At the PBEsol on HSE06 geometries level, the H(i) defect in Ge (at the measured lattice, charge 0, spin 1/2, about D3d symmetry, nucleus: Ge with 4 Ge at 2.45 Å, 9.24 Å from the atom with the most spin, mean of 6 alike) (remark: this charge is never the stable one; probably depends on the cell's size; the isotropic part lacks core polarization) shows a ⁷³Ge Fermi contact hyperfine interaction of -6.76 MHz and a ⁷³Ge dipolar hyperfine constant T (A∥ = a_iso + 2T) of -0.02 MHz.

According to r2SCAN meta-GGA, a Ga atom (bonded to 4 O; 3.88 Å from the defect) at interstitial H (charge -1; as H on metal; nearest metals In at 1.8 Å, In at 2.2 Å, Zn at 2.8 Å, In at 3.2 Å and Ga at 3.4 Å) in a-InGaZnO (In:Ga:Zn = 3:2:1) (remark: not checked against measurements; a learned potential made the glass; usually not the lowest form at this charge; without the cell's charged background, about 0.2 eV higher per unit of positive charge; with the core hole its sign may differ) has an initial-state Ga 1s core-level binding energy shift relative to the Ga average in the defect-free film of -0.20 eV and a Ga 1s BE shift (initial state only, same atom, defective minus pristine) of -0.11 eV.

At the PW6B95-D3(BJ)//ωB97X-D3(BJ) level, the gas-phase oxidative addition NbCp(CO)3 + CH3CH2I → Nb(C2H5)CpI(CO)3 (remark: the same calculation in ωB97M-V missed its lab check on transition metals' reaction enthalpies) shows an enthalpy change of the reaction at 298 K of -158.6 kJ/mol.

At the LAK on r2SCAN geometries level, the F-43m ZnSe host with chlorine incorporated at 3.12% of the selenium lattice positions (6.9×10²⁰ cm⁻³) (periodic array of neutral dopants, at the undoped r2SCAN lattice, no spin-orbit coupling) (remark: not checked against measurements) shows a doped-to-undoped band velocity ratio at the Fermi surface, corrected for supercell band folding of 0.96, an unfolded spectral weight at the Fermi level of 85 %, a Cl contribution to the band at the Fermi level of 3.5 % and a pre-doping band weight on the replaced atom at E_F of 1.7 %.

At the r2SCAN meta-GGA level, O at the Σ13 (510)[001] symmetric tilt grain boundary in bcc W (substituting for W 0.8 Å from the boundary plane, one solute atom per 0.77 nm²) (remark: this method missed its lab check; the solute relaxes over 1 Å off that site) shows a segregation energy relative to an interstitial site in bulk W (negative = favorable segregation) of -3.06 eV.

At the r2SCAN+rVV10 level, an isolated Ti adatom at the A-type step (square microfacet) of Mg(0001) (remark: the adatom is metastable, as it's lower once it enters or rearranges the surface) shows a ΔE(terrace → step foot) of -0.843 eV.

At the PBE0-D3(BJ)/SMD//B3LYP-D4 level, In–O bond cleavage in In(OH)2(H2O)-OIn(OH)2(H2O) (In2O3 cluster model) by HF2⁻ and NH4⁺ in aqueous solution (3 further explicit waters, etchant at 1 mol/L, its parts already together, a path on which the metal first binds the new group) (remark: this method missed its lab check; the change with temperature is unreliable; the metal has fewer neighbors than in many solids, so may react far more easily than its film; the metal may hold too few waters; ωB97M-V's barriers on metals are below measured ones; forms with a further bridge, which can be much lower, were left out) shows a log₁₀(k_TST/s⁻¹) per bond (80 °C, [preassociated etchant] = 1 M) of 5.9.

At the ωB97X-D3(BJ) level, the gas-phase abstraction Ti(N(CH3)2)3Cp + OH → Ti(CH3NCH2)(N(CH3)2)2Cp + H2O shows a charge on Ti in the first product from Hirshfeld population analysis of 0.32 e, a r(O–H) for the bond formed in the second product of 0.96 Å, a Mayer bond order of the new O-H bond in the second product of 1.00 and a charge on the oxygen centre in the second product by Hirshfeld partitioning of -0.33 e.

According to transition-state theory on RPBE, a single Ni adatom at a close-packed step of fcc Co(100) (remark: the same calculation in r2SCAN+rVV10 missed its lab check on barriers) has a downhill hop rate across the step edge, per path, 25 °C of 0.0074 s⁻¹, a downhill hop rate across the step edge, per path, 100 °C of 6.4 s⁻¹, a downhill hop rate across the step edge, per path, 250 °C of 14000 s⁻¹ and a downhill hop rate across the step edge, per path, 400 °C of 1e+06 s⁻¹.

According to ωB97M-V//ωB97X-D3(BJ), the reactant complex of the gas-phase ligand exchange Cu(P(CH3)3)(acac) + AlCl3 → Cu(P(CH3)3)Cl + Al(acac)Cl2 (singlet; acac: acetylacetonate) (remark: not checked against measurements) has an enthalpy at 298 K with respect to the infinitely separated reactants of -214.1 kJ/mol.

According to PBEsol (partly with r2SCAN force constants) + T-matrix and Boltzmann transport, the Pb(Ga) defect in GaN (charge -1, no free-carrier scattering, 1e20 defects/cm³) (remark: the same calculation in r2SCAN missed its lab check on dopants that give free carriers; the defect's scattering is probably a little low) has an in-plane (⊥ c) lattice thermal conductivity at 300 K of 72.9 W/m-K and a κ_L ∥ c at 300 K of 70.1 W/m-K.

According to PBEsol ΔSCF on r2SCAN+rVV10 geometries, a surface N atom (bonded to 2 Si, and to Ru of the adsorbate; 0.2 Å below the adsorbate-free surface's top heavy atom) beside intact adsorbed RuCp2 on beta-Si3N4 (0001) (clean surface) (coverage 0.67 per nm²) (remark: its lab check passed, but had no case like this; the surface is metastable, as it has a lower form; partly dissociated, with a bond stretched by over 18%) has a N 1s binding energy (referenced to the vacuum level of the adsorbate-free surface, calibrated to one measured line) of 402.91 eV and a N 1s binding energy shift relative to the substrate peak of 0.09 eV.

According to DD-RSH-CAM, the Rh(Ge) defect in α-quartz GeO2 has a nearest-neighbour distance d_NN of Rh (neighbour: O), charge +5 of 1.71 Å, a Rh displacement from the ideal lattice site, charge state +5 of 1.99 Å, a nearest-neighbour distance d_NN of Rh (neighbour: O), charge +4 of 1.82 Å, a Rh displacement from the ideal lattice site, charge state +4 of 1.99 Å, a nearest-neighbour distance d_NN of Rh (neighbour: O), charge +1 of 1.75 Å and a Rh displacement from the ideal lattice site, charge state +1 of 0.27 Å.

According to LAK on r2SCAN geometries, an O atom (neighbours Ga at 1.80 Å (which has 4 O), In at 2.07 Å (4 O), Ga at 2.21 Å (4 O); 2.54 Å from the defect) at an O vacancy holding two H (charge 0; as two H on metals; the missing O was bonded to 2 In and 1 Ga; nearest metals Ga at 1.9 Å, Ga at 2.7 Å, In at 2.9 Å, Ga at 3.2 Å and In at 3.3 Å) in amorphous In-Ga-O with In:Ga = 1:2 (remark: such values missed their lab check; a learned potential made the glass) has a ¹⁷O quadrupole coupling C_Q (eQV_zz/h) of -4.15 MHz and an asymmetry η_Q of the quadrupole coupling tensor of 0.79.

According to DD-r2SCAN, the S(O)-Na(i) associate in alpha-quartz SiO2 (in its lowest form at each charge) (remark: not checked against measurements) has a relaxation volume of the defect with charge 0 of 42.0 Å³.

According to HSE06 on r2SCAN+rVV10 geometries, a freestanding (100)-oriented antipolar Pbca HfO2 thin film with a thickness of 6 cation layers (indexed on a 10.0 × 5.2 × 5.0 Å cell, with 2 × (O added as a peroxide) on each face per 26 Å² cell) (remark: not checked against measurements; the bare film is only metastable) has a ΔE per O added as peroxide (from bare film + O2, ΔE < 0 favourable) of 0.302 eV and a Δ(E_vac − E_VBM) relative to the bare film (bulk VBM, mean of the two faces) of 1.17 eV.

At the DFT (PBEsol) level, tellurium substituted into the Σ9 (221)[1-10] symmetric tilt grain boundary of fcc copper (one Te atom per 0.39 nm² of boundary, pulled along its normal at 0 K with the lateral lattice held, 80-site bicrystal 5.1 Å across at its narrowest with boundaries 12 Å apart) (remark: not checked against measurements; a rearranged structure's, as it gave way in part first, so it may depend much on the loading steps; usually a few % past an instability) shows an ideal tensile strength (maximum normal stress) of 11.0 GPa.

According to r2SCAN + harmonic transition-state theory, an intact Si–O bond near the interface between HfO2 and Si(001) (0.1 Å into the Si from interface 2, the lower (001) face of Si against HfO2, total charge 0, reaction: Si-O + H2 → Si-H + H-O) (remark: one path at one site in one model; the products have a lower arrangement; only H's modes are counted; no tunnelling; not checked against measurements) has a k_H/k_D for the reverse reaction at 125 °C of 2.4 and a k_H/k_D for the reverse reaction at 400 °C of 1.7.

At the DD-r2SCAN level, the Mn(B) defect in c-BAs (in its lowest form at each charge) (remark: not checked against measurements) shows a one third of the trace of the isotropic elastic dipole tensor, Tr(P)/3, in the -1 charge state with the Fermi energy at the valence-band edge (positive if the defect expands the lattice) of 16.1 eV.

At the r2SCAN meta-GGA level, Re migration by the vacancy mechanism in Ni3Si [Pm-3m] (on Ni's site, paired with a vacancy of Ni) shows a net atomic charge of Re from Bader analysis, lowest-energy state of -0.23 e, a magnetic moment of Re in the lowest-energy state of 0.37 μB, a relaxation volume in the lowest-energy state of 3.2 Å³, a closest Re-Ni contact in the lowest-energy structure of 2.51 Å and a closest Re-Si contact in the lowest-energy structure of 2.51 Å.

At the rev-vdW-DF2//r2SCAN+rVV10 level, the reaction O-H* + InCp → O-In* + CpH (first ligand exchange) on hydroxylated rutile-SnO2(110) carrying 4.7 terminal OH nm⁻² and 4.7 bridging OH nm⁻² (1.29 nm² cell) (remark: not checked against measurements; a bond of the adsorbed molecule has already changed; sensitive to the slab's thickness) shows an adsorption energy of the reactant before it reacts (negative values mean binding) of -1.55 eV.

According to HISS, missing O atom with F added, near the boundary of amorphous La2O3 on amorphous SiO2 (1.8 Å into the amorphous La2O3 from interface 1) (remark: one site in one model; includes a wider rearrangement of the stack; involves a charge at which the stack's own anions bond to each other; an unsure charge correction; the same calculation in HSE06 missed its lab check) has a trap energy E_T − E_V for the +3/+1 transition, with respect to the a-La2O3 valence band of 1.87 eV.

According to r2SCAN+rVV10//rev-vdW-DF2, the AlI4* → AlI3* + I* step on Al-terminated D0₂₃-ZrAl3(110) (remark: the same calculation in rev-vdW-DF2 missed its lab check; no saddle, as the path falls straight to the products) has a barrier along the proposed path, relative to the adsorbed reactant of 0.19 eV.

According to rev-vdW-DF2, the surface reaction SiH(CH3)3_ads → SiH(CH3)2_ads + CH3_ads on Mo(110) with a Si precoverage of 10.7 × 10¹⁴ atoms/cm² (1.12 nm² cell) (remark: this method missed its lab check on clean surfaces' barriers; the clean surface's value is doubtful; it binds differently on the clean surface) has an E_TS(covered) − E_TS(clean), both relative to the gas phase of 0.52 eV.

According to transition-state theory with Eckart tunneling on r2SCAN-D4//ωB97X-D3(BJ), the ligand redistribution HfHCl3(g) + SiH4(g) → HfH2Cl2(g) + SiH3Cl(g) (remark: not checked against measurements) has a log10 rate constant (cm3 molecule-1 s-1, 100 °C, high-P limit) of -27.8, a log10 rate constant (cm3 molecule-1 s-1, 200 °C, high-P limit) of -24.8, a log10 rate constant (cm3 molecule-1 s-1, 300 °C, high-P limit) of -22.8 and a log10 rate constant (cm3 molecule-1 s-1, 400 °C, high-P limit) of -21.4.

According to ωB97M-V//ωB97X-D3(BJ), the gas-phase reaction Ru(acac)2(CO) + SiH3NHSiH3 → RuH(N(SiH3)2)(acac)2(CO) (second reactant: a molecular model of an imide bridge; surface modeled: silicon nitride; acac: acetylacetonate) (remark: not checked against measurements) has a ΔH‡(298 K) relative to separated reactants on the singlet surface of 115.5 kJ/mol.

At the ωB97M-V//ωB97X-D3(BJ) level, the gas-phase dissociation Sc(NH2)(OiPr)2⁺ → Sc(NH2)(OiPr)⁺ + OiPr (remark: not checked against measurements) shows a dissociation energy at 0 K of 2.49 eV.

At the B2GP-PLYP-D3(BJ)//ωB97X-D3(BJ) level, gaseous Cr(CO)4(PMe3) (name: tetracarbonyl(trimethylphosphine)chromium) (remark: not checked against measurements; spin-contaminated) shows an adiabatic electron affinity EA_ad of 1.23 eV and a negative-ion vertical detachment energy of 1.62 eV.

At the r2SCAN meta-GGA level, an O atom (bonded to 4 In; 2.65 Å from the defect) at interstitial H (charge -1; as H on metal; nearest metals In at 1.8 Å, In at 2.2 Å, In at 2.8 Å, Ga at 3.6 Å and In at 3.6 Å) in a-InGaZnO (In:Ga:Zn = 3:1:1) (remark: not checked against measurements; a learned potential made the glass; the structure isn't a minimum in HSE06; usually not the lowest form at this charge; includes a lasting rearrangement of the glass; without the cell's charged background, about 0.2 eV higher per unit of positive charge; with the core hole its sign may differ) shows an initial-state O 1s core-level binding energy shift relative to the O average in the defect-free film of -0.12 eV and an O 1s BE shift (initial state only, same atom, defective minus pristine) of -0.11 eV.

According to DFT (PBEsol), off-center O on Si's site in CoSi2 [Fm-3m] (remark: not checked against measurements) has a defect formation energy relative to the lowest-energy O site at the Co-rich limit where a native defect becomes spontaneous of 1.75 eV.

At the DFT-LDA level, Pca2₁ HfO2 with 6.25% Sr on cation sites, compensated by vacancies on 3.12% of O sites (clamped to the polar phase's (001) plane at 0% biaxial strain, in its own lowest orientation, one quasi-random Hf30Sr2O62 cell) (remark: not checked against measurements) shows an energy difference from the polar Pca2_1 film, E − E_film(Pca2_1) of 0.0 meV per formula unit.

At the HSE06 on r2SCAN geometries level, an O atom (bonded to 1 In, 1 Ga and 1 Zn; 3.62 Å from the defect) at an O vacancy holding one H (charge -1; as H on metal; the missing O was bonded to 1 In, 1 Ga and 2 Zn; nearest metals In at 1.7 Å, Zn at 2.1 Å, Zn at 2.2 Å, Ga at 2.6 Å and Ga at 3.5 Å) in amorphous In-Ga-Zn oxide (In:Ga:Zn = 1:1:2) (remark: such values missed their lab check; a learned potential made the glass; metals trap two of the electrons, and in HSE06 such forms are almost never as stable as charge +1) shows a ¹⁷O quadrupole coupling C_Q (eQV_zz/h) of 3.92 MHz.